DFT (PBEsol) gives MgHg3Se3Te (Pmm2) a cell volume per atom of 29.5 Å^3/atom.